First-principles data

Q: What does ωB97M-V/C-PCM//B3LYP-D4 give for the Sn–O bond-breaking reaction of HF with the Sn(OH)$_3$-OSn(OH)$_2$CH$_3$ cluster (Sn-oxo photoresist model) in water (with 3 extra explicit water molecules and 1 M etchant, route where the new group first attaches to the metal) (remark: this method missed its lab check; the change with temperature is unreliable; the metal has fewer neighbors than in many solids, so may react far more easily than its film; the metal may hold too few waters; ωB97M-V's barriers on metals are below measured ones; forms with a further bridge, which can be much lower, were left out)?
A: The log10 of the Eyring rate per bond in s⁻¹ (80 °C, 1 mol/L of etchant) is 7.4.

Q: What does r2SCAN+rVV10 give for HfO$_2$ in the polar orthorhombic Pca2_1 structure with S substituted on 3.12% of the anion sites (σ = 0, Hf$_{32}$O$_{62}$S$_2$ cell, uniform +P → tetragonal → −P switching) (remark: the tetragonal structure is distorted)?
A: The volume per cation site (at the transition state) is 34.19 Å³ and the theoretical band gap (at the transition state) is 3.00 eV.

Task: estimate the ωB97M-V/SMD//B3LYP-D4 with 12 explicit outer waters result for the substitution of C$_3$H$_4$N$_2$ for H$_2$O in aqueous [Pd(C$_3$H$_4$N$_2$)(H$_2$O)$_3$]²⁺ to form [Pd(C$_3$H$_4$N$_2$)$_2$(H$_2$O)$_2$]²⁺ (ligand, in any protonation state: imidazole) (remark: this method missed its lab check; the method's mean absolute error on like measurements is 2.5 log units; a structure keeps a stray imaginary mode).
Answer: log10 of the binding constant at 25 °C 9.7 and standard Gibbs energy of reaction at 25 °C -55.1 kJ/mol

Q: What does r2SCAN+rVV10 give for the reaction Ta-O + CH3OH → Ta-OCH3 + H-O of one molecule with one Ta-O bond in amorphous Ta2O5 (at one 1.84 Å bond picked as typical, with the attacked Ta bonded to 6 O, and the leaving O to 2 Ta at an angle of 145° to the bond, at the transition state) (remark: a learned potential made the glass; other bonds change too; the attacked bond doesn't fully break; a higher saddle may lie on the way; the search may have missed a lower form)?
A: The distance from the attacked Ta to the leaving O is 2.06 Å, the distance from the attacked Ta to the molecule's O is 2.50 Å, the distance from the molecule's O to the transferred H is 1.49 Å and the distance from the leaving O to the transferred H is 1.02 Å.

Q: What does r2SCAN with semicore states give for a Zn atom (bonded to 4 O at 1.95 to 2.05 Å) in amorphous Ga-Zn-O with Ga:Zn = 1:2 (quenched, defect-free, sample ID 4) (remark: such values missed their lab check; a learned potential made the glass)?
A: The quadrupole coupling C_Q of ⁶⁷Zn is 26.1 MHz.

Task: estimate the r2SCAN result for a nearest-neighbor H$_{i}$–H$_{i}$ pair in cubic O$_3$Y$_2$ (charge 0, C1 symmetry, local vibrational mode: the highest of 6, mainly a stretch of O-H) (remark: the structure may be metastable in r2SCAN).
Answer: isotope shift of the harmonic wavenumber (D in place of H at both of the defect's H) -928.1 cm-1, harmonic H/D wavenumber ratio (D in place of H at both of the defect's H) 1.373 and isotope shift of the harmonic wavenumber (¹⁸O in place of ¹⁶O at an O 0.98 Å from the defect's H) -11.2 cm-1

Q: What does rev-vdW-DF2 with HSE06 band edges give for Nb on Mg's site in MgZn7Se8 (space group F-43m) (an ordered alloy, with the pure elements as reservoirs) (remark: not checked against measurements)?
A: The formation energy with Fermi level in mid gap is 2.93 eV and the most stable charge with Fermi level in mid gap is 1 e.

Task: estimate the r2SCAN+rVV10 result for the reaction Mg(C5H5)2(g) + H* → MgC5H5* + C5H6(g) (exchange with a surface group; the molecule's C atom bonds to the surface group's H atom, and the rest of the molecule stays on the surface) at a surface N adatom on H-covered GaN(0001) surface with (2×2) periodicity and N adatoms (1.05 nm² supercell) (remark: a bond of the adsorbed molecule has already changed).
Answer: zero-point correction to the adsorption energy before reaction 0.00 eV

Q: What does HSE06 on r2SCAN geometries give for an O atom (bonded to 2 In and 2 Zn; 3.51 Å from the defect) at an O vacancy with one H 3.0 Å away (charge -1; as H on metal; the missing O was bonded to 1 In, 1 Ga and 1 Zn; the metals nearest to the vacant site are Zn at 1.6 Å, In at 2.0 Å, Ga at 2.5 Å, Zn at 3.1 Å and Zn at 3.5 Å) in a-InGaZnO$_4$ obtained at a quenching rate of 270 K ps⁻¹ (remark: such values missed their lab check; a learned potential made the glass; it may ionize in a larger cell; metals trap two of the electrons, and in HSE06 such forms are almost never as stable as charge +1; includes a lasting rearrangement of the glass)?
A: The quadrupole coupling C_Q of ¹⁷O is 3.14 MHz.

Task: estimate the r2SCAN result for cleavage along a (001) plane doped with Cu at Mo sites in MoSi$_2$ (space group I4/mmm) (C11b structure, 2.44 Cu per nm² or 1 per 4 primitive cells of the plane, charge-neutral cell, cleaved between atomic planes 1.33 Å apart, Si-terminated on both sides, Cu at the relaxed surface after cleavage).
Answer: work function (of the face with Cu) 4.74 eV

Q: What does LAK on r2SCAN geometries give for an O atom (bonded to 3 Zn at 1.87 to 1.91 Å) in amorphous In-Zn oxide (In:Zn = 1:2) (defect-free, quenched sample 6) (remark: such values missed their lab check; a learned potential made the glass)?
A: The quadrupole coupling C_Q of ¹⁷O is 4.70 MHz.

Q: What does HSE06 on r2SCAN geometries give for one additional Sb atom in an sp²-bonded amorphous BN network (energetically preferred site of each cell, arithmetic mean over cells) (remark: not checked against measurements; the glass is a bond-switching model; the guest binds to a flaw of the glass in some cells)?
A: The transition level above valence band (+2/+1) is 0.72 eV and the transition level above valence band (+1/0) is 1.18 eV.

Q: What does transition-state theory on PBEsol with r2SCAN+rVV10's prefactor give for W/Au(111) (single adatom, 3% biaxial compression) (remark: not checked against measurements; the adatom is metastable, as it's lower once it enters or rearranges the surface; only a scale, as the barrier is under 3 kT)?
A: The rate per path of hopping in the easiest direction (100 °C) is 1e+11 s⁻¹, the rate per path of hopping in the easiest direction (250 °C) is 2.3e+11 s⁻¹ and the rate per path of hopping in the easiest direction (400 °C) is 3.6e+11 s⁻¹.

Q: What does LAK on r2SCAN geometries give for an O atom (bonded to 3 In at 2.05 to 2.12 Å) in non-crystalline In–Ga–Zn oxide with [In]:[Ga]:[Zn] = 10:1:1 (quenched, defect-free, sample ID 6) (remark: such values missed their lab check; a learned potential made the glass)?
A: The quadrupole coupling C_Q of ¹⁷O is 4.08 MHz.

Task: estimate the rev-vdW-DF2//r2SCAN+rVV10 result for the etch step (*N)2(*NH)Si(NH2) + HF(g) + H2O(g) → (*N)2(*NH)SiF + H2O(g) + NH3(g) (HF replacing NH2, with H2O as the proton's relay) on β-Si3N4(0001) with 6.0 NH2 and 6.0 NH per nm² (1.50 nm² cell) (remark: r2SCAN+rVV10 missed its lab check on barriers; a lower path may exist).
Answer: activation barrier (from the adsorbed state) 1.21 eV, transition-state energy (relative to the separated reactants) -0.14 eV and reverse barrier (from the adsorbed products) 1.61 eV

Task: estimate the transition-state theory on r2SCAN+rVV10 result for the reaction Si-O + HBr → Si-Br + H-O of one molecule with one Si-O bond in amorphous Hf$_2$Si$_2$O$_5$N$_2$ network (at one 1.6 Å bond picked for a low transition state and for a low product, with the attacked Si bonded to 3 O and 1 N, and the leaving O to 1 Si and 1 Hf at an angle of 137° to the bond) (remark: not checked against measurements; a learned potential made the glass; other bonds change too; may be several orders of magnitude too high; the search is unsure in glasses with a metal; the highest of 2 saddles; rough, as the saddle's unstable mode wasn't resolved; the attacked bond doesn't fully break; no tunnelling or back reaction).
Answer: log10 of the rate per bond in s⁻¹ (in equilibrium with the gas at 1 bar, 25 °C) -10.8

Task: estimate the r2SCAN result for a nearest-neighbor Hf$_{Al}$–Ti$_{Al}$ pair in wurtzite AlN (space group P6$_3$mc) (lowest-energy structure taken separately for each charge) (remark: not checked against measurements).
Answer: relaxation volume (charge 0) 13.7 Å³, slope of the formation energy with tensile biaxial strain in the (001) plane (charge 0) -332 meV/%, slope of the formation energy with tensile strain under uniaxial stress along [100] (charge 0, minimum over orientations) -149 meV/% and slope of the formation energy with tensile strain under uniaxial stress along [100] (charge 0, maximum over orientations) -68 meV/%

Task: estimate the ωB97X-D3(BJ) result for the initial complex of TaH$_2$I$_3$ with BH$_3$ on the gas-phase ligand-exchange pathway to TaH$_3$I$_2$ + BH$_2$I (spin-zero state).
Answer: Ta-I distance (bond that the reaction breaks) 2.63 Å, Ta-I Mayer bond order (bond that the reaction breaks) 1.24, B-H distance (bond that the reaction breaks) 1.27 Å, B-H Mayer bond order (bond that the reaction breaks) 0.57, Ta-H distance (bond that the reaction forms) 1.96 Å and Ta-H Mayer bond order (bond that the reaction forms) 0.36

Q: What does rev-vdW-DF2 give for an ordered monolayer of the phosphonic acid C11H26NO3P (R-PO(OH)2 → RPO3H* + H*, R = 11-aminoundecyl, H* on a surface anion) on uncoated rutile-phase SnO$_2$(110) (remark: not checked against measurements; sensitive to the slab's thickness; a small difference, which magnifies errors; at one density or more, a proton has passed between the heads, so the equation gives their average form; at one density or more, protons moved, so the layer isn't quite the equation's product)?
A: The reaction energy per added molecule (on going from 2.33 to 3.11 per nm², negative if favourable) is -3.2 eV.

Task: estimate the ωB97M-V//ωB97X-D3(BJ) result for the gas-phase reaction BCl$_2$OH + H$_2$O → BCl(OH)$_2$ + HCl.
Answer: Eckart tunneling factor at the highest transition state (100 °C) 1.6, Eckart tunneling factor at the highest transition state (200 °C) 1.4, Eckart tunneling factor at the highest transition state (300 °C) 1.2 and Eckart tunneling factor at the highest transition state (400 °C) 1.2

Q: What does PBEsol on HSE06 geometries give for a nearest-neighbor F$_{O}$–P$_{Si}$ pair in zircon (O$_4$SiZr) (charge -1, spin 1/2, about C1 symmetry, nucleus: O with 1 Si at 1.62 Å and 2 Zr at 2.21 to 2.24 Å, 5.65 Å from the atom with the most spin) (remark: this charge is never the stable one; the sign means little, as η is near 1)?
A: The quadrupole coupling eQVzz/h of ¹⁷O is -2.61 MHz.

Task: estimate the HSE06 result for an Os$_{Cd}$ center in zinc-blende CdTe (space group F-43m) (total spin moment of 0 μB in the +2 charge state and 1 μB in the +1 charge state).
Answer: mass-weighted displacement ΔQ between the charge states (+2/+1) 5.53 amu^½ Å and largest displacement of an atom between the charge states (+2/+1) 0.18 Å

Task: estimate the LAK on r2SCAN geometries result for GaP (F-43m) with Be replacing 1.56% of the Ga atoms (3.9×10²⁰ cm⁻³) (regularly spaced neutral dopants, constrained to the pristine r2SCAN cell, no SO coupling) (remark: the same calculation in HSE06 missed its lab check).
Answer: theoretical change in the band gap (undoped host with as many holes in jellium) 0.011 eV, optical effective mass (undoped host with as many holes in jellium) 0.474 m_e and unscreened plasma energy (undoped host with as many holes in jellium) 1.06 eV

Q: What does r2SCAN+rVV10 give for the etch step (*C)3Si• + CH2F2(g) → (*C)3SiF + CH2F(g) (the dangling bond taking F from CH2F2) on SiC (4H polytype, (0001) surface, each top Si singly H-terminated) (cell area 0.98 nm²) (remark: on the hexagonally stacked one of this polytype's two terraces)?
A: The highest occupied level of the slab (after the step, with any gaseous product gone, relative to vacuum) is -6.31 eV, the lowest unoccupied level of the slab (after the step, with any gaseous product gone, relative to vacuum) is -3.49 eV and the change in the cell's outward dipole (after the step, with any gaseous product gone, from the surface before the step) is -0.10 e Å.

Q: What does r2SCAN give for an O atom (bonded to 2 In and 1 Ga; 3.18 Å from the defect) at an O vacancy (charge +2; the missing O was bonded to 4 In; nearest metals In at 2.2 Å, In at 2.6 Å, In at 2.7 Å, In at 3.1 Å and In at 3.6 Å) in amorphous In-Ga-Zn oxide (In:Ga:Zn = 3:1:1) (remark: such values missed their lab check; a learned potential made the glass)?
A: The quadrupole coupling C_Q of ¹⁷O is 5.16 MHz and the field-gradient asymmetry η is 0.51.

Task: estimate the B2GP-PLYP-D3(BJ)//ωB97X-D3(BJ) result for the gas-phase ion-pair formation e⁻ + Zr(OMe)4(OMe2) → Zr(OMe)3(OMe2)⁺ + OCH3⁻ + e⁻ (remark: not checked against measurements).
Answer: thermochemical threshold energy at 0 K 7.52 eV

Task: estimate the LAK on r2SCAN geometries result for a Ga atom (bonded to 5 O; 3.99 Å from the defect) at interstitial H (charge +1; as a hydroxyl; nearest metals Ga at 2.3 Å, In at 2.4 Å, Ga at 2.5 Å, In at 2.7 Å and Ga at 2.8 Å) in amorphous In-Ga oxide (In:Ga = 1:5) (remark: such values missed their lab check; a learned potential made the glass).
Answer: quadrupole coupling C_Q of ⁷¹Ga 29.1 MHz

Task: estimate the r2SCAN+rVV10//rev-vdW-DF2 result for SiH$_3$SiH$_2$SiH$_2$ adsorbed on Co/Si-terminated CoSi(100) precovered with 0.6 iPr-dad per nm² (1.56 nm² cell, iPr-dad: 1,4-diisopropyl-1,4-diazabutadiene) (remark: the same calculation in rev-vdW-DF2 missed its lab check on clean surfaces; an adsorbed state may be short-lived; the slab's lower magnetic state isn't used).
Answer: formation energy (against SiH4(g) and H2(g)) -4.03 eV

Q: What does rev-vdW-DF2 give for Cl loss from SiH$_3$Cl* to give SiH$_3$* and Cl* on the Si-terminated (112) facet of tetragonal-phase WSi$_2$ already carrying 16.9 F adatoms per nm² (supercell area of 1.24 nm²) (remark: this method missed its lab check on clean surfaces' barriers; the layer has a lower arrangement that the search missed; the surface itself rearranges; the layer rearranges into a higher form than its reference, and a lower one may exist; may include a further rebuilding of the surface)?
A: The energy of the transition state relative to the gas-phase reactant is 3.88 eV.

Q: What does PBEsol on HSE06 geometries give for a nearest-neighbor Be$_{Ga}$–Ge$_{Ga}$ pair in beta-Ga$_2$O$_3$ (space group C2/m) (charge +1, spin 1/2, on the Ga site with 4 O at a mean 1.84 Å and the Ga site with 4 O at a mean 1.84 Å, about C1 symmetry, nucleus: Ge with 4 O at 1.76 to 1.78 Å, part of the defect, 3.35 Å from the atom with the most spin)?
A: The quadrupole coupling eQVzz/h of ⁷³Ge is -26.5 MHz and the net spin on the atom (in its Voronoi cell) is 0.000 electrons.

Task: estimate the r2SCAN result for Cu on the Ta site at the (10-12) twin boundary in WC-type TaN (most stable solute configuration, Γ = 1/0.69 atoms/nm²).
Answer: shortest Cu-N distance from the solute 2.32 Å, shortest Cu-Ta distance from the solute 2.80 Å, Bader charge of the Cu solute -0.13 e and Voronoi volume of the Cu solute 14.9 Å³

Task: estimate the PBE0-D3(BJ) on r2SCAN+rVV10 geometries result for the reaction Si-O + CH3OH → Si-OCH3 + H-O of one molecule with one Si-O bond in amorphous HfSiO$_4$ network (Si–O scission at a site chosen as representative, 1.63 Å bond, target Si bound to 4 O, leaving-group O shared by 1 Si and 1 Hf with a bridging angle of 137°) (remark: barely checked against measurements; a learned potential made the glass; other bonds change too; probably about 0.2 eV too low, to judge by coupled cluster on molecules; the search is unsure in glasses with a metal; the highest of 2 saddles; the attacked bond doesn't fully break; a higher saddle may lie on the way).
Answer: transition-state energy (relative to the free gas and the empty glass) 2.02 eV